At the rVV10+SOC level, Hf1 S4 V1 [P-3m1, trigonal] shows a magnetic moment per atom of 0.17 μ_B/atom.